DFT results

1. NbIrCoCu [F-43m, No. 216]: MS-PBEl enthalpy of formation -0.18 eV per atom
2. NiNbGe2 [P4/nmm, No. 129], moments aligned ferromagnetically: OFR2 (remark: doubtful: it includes the strain energy of another functional's geometry) enthalpy of formation -0.38 eV per atom
3. Ag4SbBi [F-43m, No. 216]: SevenNet-l3i5 (machine-learned potential) enthalpy of formation 0.09 eV per atom
4. V6WPd [I4/mmm, No. 139]: SevenNet-0 (machine-learned potential) enthalpy of formation -0.11 eV per atom
5. CaScS2 [R-3m]: DFT-LDA enthalpy of formation -2.23 eV per atom
6. GaAlNBi [Pmn21, No. 31]: rev-vdW-DF2 enthalpy of formation -0.17 eV per atom
7. Zn2Al2S2Se3 [P-3m1, No. 164]: r2SCAN+D3(BJ) enthalpy of formation -0.92 eV per atom
8. Y2SiGe [Amm2]: r2SCAN meta-GGA enthalpy of formation -0.95 eV per atom
9. Co5Pt4Ni [Pmmm, No. 47]: r2SCAN+rVV10 enthalpy of formation -0.11 eV per atom
10. HfZr4N5 [I4/mmm]: LAK (remark: doubtful: it includes the strain energy of another functional's geometry) enthalpy of formation -1.82 eV per atom
11. Na2LiMoO3F3 [R3, No. 146]: r2SCAN meta-GGA enthalpy of formation -2.69 eV per atom
12. CuAl2PS2 [I-4m2, No. 119]: revTPSS (remark: doubtful: it includes the strain energy of another functional's geometry) enthalpy of formation -0.68 eV per atom
13. Ta2Cr2AlC3 [P63/mmc]: MACE-MPA-0 (machine-learned potential) enthalpy of formation -0.41 eV per atom
14. Fe5Pt4Ni4 [I4/m, No. 87]: MACE-MPA-0 (machine-learned potential) enthalpy of formation -0.13 eV per atom
15. ordered Cs1.5Na1.5As [P3m1, No. 156]: MACE-MPA-0 (machine-learned potential) enthalpy of formation -0.32 eV per atom
16. NbCl5 [P63/mmc, No. 194]: DFT-LDA enthalpy of formation -1.40 eV per atom; vs measured: NbCl5 (monoclinic, C2/m): formation enthalpy -797.5 kJ/mol, or -1.378 eV/atom (298 K)
17. Ge3P4 [P-43m, No. 215]: DFT (PBEsol) enthalpy of formation 0.02 eV per atom
18. Li5IrO4 [C2/m, No. 12]: DFT (PBEsol) enthalpy of formation -1.61 eV per atom
19. Ca2CoNi3P4 [P-4m2, No. 115]: BEEF-vdW (remark: doubtful: it includes the strain energy of another functional's geometry) enthalpy of formation -0.74 eV per atom
20. In2Al3PAs4 [Imm2]: DFT (PBEsol) enthalpy of formation -0.34 eV per atom
21. Sr3CoC3P2N [Pm, No. 6]: r2SCAN meta-GGA enthalpy of formation -0.46 eV per atom
22. NiMoO3 [R-3]: HSE06 hybrid DFT (remark: doubtful: it includes the strain energy of another functional's geometry) enthalpy of formation -1.59 eV per atom
23. Hf2FeIn [P4/mmm, No. 123]: WC (remark: doubtful: it includes the strain energy of another functional's geometry) enthalpy of formation -0.25 eV per atom
24. Sb2AsBi [I-42d, No. 122]: r2SCAN meta-GGA enthalpy of formation 0.20 eV per atom
25. Fe2S3 [P21/m, No. 11]: DFT-LDA (remark: doubtful: it includes the strain energy of another functional's geometry) enthalpy of formation -0.71 eV per atom
26. tetragonal HgO: HSE06 hybrid DFT (remark: doubtful: it includes the strain energy of another functional's geometry) enthalpy of formation -0.08 eV per atom; vs measured: HgO (montroydite, Pnma): formation enthalpy -0.471 eV/atom (red form)
27. Au2In2C3 [R3m, No. 160]: WC (remark: doubtful: it includes the strain energy of another functional's geometry) enthalpy of formation 1.35 eV per atom
28. BAl3Sb2As2 [Cmm2, No. 35]: SCAN (remark: doubtful: it includes the strain energy of another functional's geometry) enthalpy of formation -0.11 eV per atom
29. Sn2Te3 [P1]: r2SCAN meta-GGA enthalpy of formation -0.15 eV per atom
30. SbP3Se6 [P21/m, No. 11]: PET-OMat-S+D3(BJ) (machine-learned potential) enthalpy of formation -0.04 eV per atom
31. ordered ZrS0.5Te1.5 [Pm, No. 6]: vdW-DF (remark: doubtful: it includes the strain energy of another functional's geometry) enthalpy of formation -1.12 eV per atom
32. UZr2O6 [C2/m, No. 12]: r2SCAN meta-GGA enthalpy of formation -3.71 eV per atom